DFT results

[r2SCAN on HSE06 geometries] gallium(III) nitride, N on the Ga site (N_Ga), charge -2, spin 1, about C1 symmetry, nucleus: Ga with 4 N at 1.91 to 1.95 Å, 4.51 Å from the atom with the most spin (remark: the state is in doubt; the ground state is unsure; the isotropic part lacks core polarization; in a test radical the isotropic part was over 25% off the all-electron value): Fermi contact term for ⁶⁹Ga = 8.99 MHz, anisotropic part (A∥ − a_iso)/2 of the ⁶⁹Ga hyperfine interaction = 0.80 MHz